Calculated properties

Q: What does r2SCAN+rVV10 give for Sc3AsS (P21/m)?
A: The density of states within about 0.4 eV of the Fermi energy is 0.604 states/eV per atom.

Task: estimate the DFT-HSE06 result for a neutral Zr antisite on the S site in triclinic Zr₅S₂ (P-1, #2) (calculated in a cell of 28 atoms).
Answer: density of states within about 0.4 eV of the Fermi energy 0.563 states/eV per atom

Task: estimate the WC result for Cd substituting for Hg in Cu2HgGeSe2Te2 (C2) (1 in 4).
Answer: density of states within about 0.4 eV of the Fermi energy 0.170 states/eV per atom

Q: What does LDA (VWN) give for a neutral Ir vacancy (next to 8 Ir and 4 Rh) in Ir3Rh2 (I4/mmm) (25-atom cell)?
A: The density of states within about 0.4 eV of the Fermi energy is 1.124 states/eV per atom.

Q: What does DFT-r2SCAN give for a Sb substitutional on Ti in monoclinic HfTiSe₄ (P2/m, #10) (sublattice concentration 1/4)?
A: The density of states within about 0.4 eV of the Fermi energy is 0.233 states/eV per atom.

Task: estimate the HSEsol result for a Zn substitutional on Ge (next to 1 Ge, 2 Ir and 1 Rh) in orthorhombic Ca₂IrRhGe₄ (Amm2, #38) (sublattice concentration 1/16).
Answer: density of states within about 0.4 eV of the Fermi energy 0.318 states/eV per atom

Task: estimate the DFT-r2SCAN result for rhombohedral Hf₃TaO (R-3m, #166).
Answer: density of states within about 0.4 eV of the Fermi energy 0.523 states/eV per atom

Q: What does DFT-PBEsol give for tetragonal Ta₆Ir₅Ru₃Al₂ (I4mm, #107)?
A: The density of states within about 0.4 eV of the Fermi energy is 0.702 states/eV per atom.

Q: What does HSEsol give for a neutral H interstitial in Rh5GaS8 (F222) (28-atom cell)?
A: The density of states within about 0.4 eV of the Fermi energy is 0.255 states/eV per atom.

Q: What does DFT-HSE06 give for romarchite (SnO)?
A: The density of states within about 0.4 eV of the Fermi energy is 0.021 states/eV per atom.

Task: estimate the HSE03 result for TaGe2 (P3212).
Answer: density of states within about 0.4 eV of the Fermi energy 0.281 states/eV per atom

Task: estimate the HISS+SOC result for trigonal Sr₂Zn₆Sn₃ (P31m, #157).
Answer: density of states within about 0.4 eV of the Fermi energy 0.181 states/eV per atom

Q: What does optB86b-vdW give for orthorhombic BaSrIn₂P₂ (Imma, #74)?
A: The density of states within about 0.4 eV of the Fermi energy is 0.314 states/eV per atom.

Task: estimate the r2SCAN+D3(BJ)-ATM result for a neutral O interstitial in Ag3GaBi3S8 (R-3m) (30-atom cell).
Answer: density of states within about 0.4 eV of the Fermi energy 0.264 states/eV per atom

Q: What does r2SCAN+SOC give for La2PtPdP2 (P-6m2)?
A: The density of states within about 0.4 eV of the Fermi energy is 0.329 states/eV per atom.

Task: estimate the HSE03 result for Ru substituting for Os in PuOsB4 (Cmmm) (1 in 4) (remark: not the ground state).
Answer: density of states within about 0.4 eV of the Fermi energy 0.149 states/eV per atom, spin polarization near the Fermi level 27.29 %, net spin magnetic moment per cell 20.01 Bohr magnetons and maximum atom-resolved spin moment 4.411 Bohr magnetons

Q: What does DFT-r2SCAN give for an Al substitutional on Zn (next to 8 Hf, 1 Pt and 5 Zn) in tetragonal Hf₅PtZn₄ (P4/mmm, #123) (sublattice concentration 1/16)?
A: The density of states within about 0.4 eV of the Fermi energy is 0.544 states/eV per atom.

Q: What does DFT-r2SCAN give for rhombohedral V₅Ga₂C₃ (R-3m, #166)?
A: The density of states within about 0.4 eV of the Fermi energy is 0.534 states/eV per atom.

Task: estimate the r2SCAN+rVV10 result for a Rh substitutional on Ir in cubic Y₄IrIn (F-43m, #216) (sublattice concentration 1/4).
Answer: density of states within about 0.4 eV of the Fermi energy 0.754 states/eV per atom

Task: estimate the DFT-PBEsol result for tetragonal Ta₄CrC₄ (I4/m, #87).
Answer: density of states within about 0.4 eV of the Fermi energy 0.359 states/eV per atom

Q: What does BEEF-vdW give for orthorhombic Ti₃W (Cmcm, #63)?
A: The density of states within about 0.4 eV of the Fermi energy is 1.563 states/eV per atom.

Q: What does DFT-r2SCAN give for orthorhombic HfZrNi₃ (Cmc2₁, #36)?
A: The density of states within about 0.4 eV of the Fermi energy is 0.910 states/eV per atom and the alloy formation enthalpy from the Cmce parent compounds Zr₂Ni₃ and Hf₂Ni₃ is 1.094 meV/atom.

Q: What does DFT-PBEsol give for a Cu substitutional on Ni in trigonal Ni₂In₃ (P-3m1, #164) (sublattice concentration 1/12)?
A: The density of states within about 0.4 eV of the Fermi energy is 0.332 states/eV per atom.

Task: estimate the LAK result for Al2PN (P4/mmm).
Answer: density of states within about 0.4 eV of the Fermi energy 0.139 states/eV per atom and alloy formation enthalpy from the Fm-3m parent compounds AlN and AlP 643.4 meV/atom

Q: What does HISS give for rhombohedral Y₈GeAs₄S₃ (R-3m, #166)?
A: The density of states within about 0.4 eV of the Fermi energy is 0.190 states/eV per atom.

Task: estimate the r2SCAN+SOC result for a neutral Pd-on-Se antisite (3-fold site) in Pd5Se8 (I-4m2) (26-atom cell).
Answer: density of states within about 0.4 eV of the Fermi energy 0.436 states/eV per atom

Task: estimate the DFT-PBEsol result for a Cl substitutional on Se (site 1 of 2) in rhombohedral Sc₈As₃PSe₄ (R-3m, #166) (sublattice concentration 1/8).
Answer: density of states within about 0.4 eV of the Fermi energy 0.416 states/eV per atom

Task: estimate the r2SCAN+rVV10 result for a Cu substitutional on Ag in tetragonal W₄Ag (I4/m, #87) (sublattice concentration 1/5).
Answer: density of states within about 0.4 eV of the Fermi energy 0.707 states/eV per atom

Q: What does DFT-PBEsol give for a neutral Ta vacancy in Hf2TaNbC4 (R-3m) (32-atom cell) (remark: doubtful: the average over energy may be far from the value at the Fermi level itself, and can even change the other way)?
A: The density of states within about 0.4 eV of the Fermi energy is 0.304 states/eV per atom.

Task: estimate the DFT-HSE06 result for tetragonal Ti₉InPd₁₇ (I4mm, #107).
Answer: density of states within about 0.4 eV of the Fermi energy 0.372 states/eV per atom

Q: What does r2SCAN+rVV10 give for a neutral Pt antisite on the Co site (site 2 of 2) in tetragonal Co₂PtNi₂Al₅ (P4mm, #99) (calculated in a cell of 40 atoms)?
A: The density of states within about 0.4 eV of the Fermi energy is 0.375 states/eV per atom, the spin polarization near the Fermi level is 13.54 % and the maximum atom-resolved spin moment is 0.903 Bohr magnetons.

Task: estimate the DFT-r2SCAN result for a neutral Cu-site vacancy in hexagonal BaPtCu (P-6m2, #187) (calculated in a cell of 24 atoms).
Answer: density of states within about 0.4 eV of the Fermi energy 0.390 states/eV per atom